First-principles data

crystal; space group; case; functional; remark; average nearest-neighbor outward relaxation at the defect site [Å]; largest host-atom relaxation distance [Å]
La6YS8; I4/mmm; neutral S vacancy (5-fold site), 30-atom cell; r2SCAN; -; 0.025; 0.044
SrPdRhGe2; P4/nmm; neutral germanium-on-palladium antisite defect, cell size N_atoms = 30; r2SCAN; -; 0.083; 0.111
Ti2IrRhNi2Al2; P-4m2; neutral titanium-on-aluminum antisite defect, cell size N_atoms = 32; r2SCAN; -; -0.004; 0.082
Ti2AlN; R3m; neutral missing titanium atom (site 1 of 2), cell size N_atoms = 28; r2SCAN; -; 0.066; 0.091
Y2NiZn7; P-4m2; neutral nickel-on-zinc antisite defect (site 5 of 5), cell size N_atoms = 30; r2SCAN; -; -0.121; 0.198
Hf3ZrS5Se3; P3m1; neutral S vacancy (site 5 of 5), 36-atom cell; r2SCAN+D3(BJ); -; 0.368; 0.384
NiCo2O4; I41/amd; neutral missing nickel atom, cell size N_atoms = 28; r2SCAN; -; 0.049; 0.081
CoVS3; P21/m; neutral vanadium-on-cobalt antisite defect, cell size N_atoms = 30; r2SCAN+rVV10; doubtful; 0.099; 0.212
Ru2Co3Ni2; Cm; neutral cobalt-on-nickel antisite defect (next to 6 Co, 2 Ni and 4 Ru), cell size N_atoms = 28; PBEsol; -; -0.008; 0.026
La6In2NO; Fm-3m; neutral O vacancy, 40-atom cell; r2SCAN; -; 0.061; 0.061
ScPd7As2; I4/mmm; neutral missing palladium atom (10-fold site), cell size N_atoms = 30; r2SCAN; -; -0.025; 0.081
Sc3Ag4Ge2; P31m; neutral silver-on-scandium antisite defect, cell size N_atoms = 27; r2SCAN; -; 0.018; 0.184